SnSb2O4 [R-3m], pressurized to 2 GPa
functional: PBE+D3(BJ)
atomic volume: 15 Å^3/atom